ZnO (space group P63mc) doped with 2.6×10²¹ cm⁻³ La (6.25% of the Zn sublattice), neutral dopants on a regular lattice, r2SCAN cell of the dopant-free crystal, SOC off | HSE06 on r2SCAN geometries (remark: this method missed its lab check) | theoretical change in the gap between the host-like VBM and CBM on doping: -0.210 eV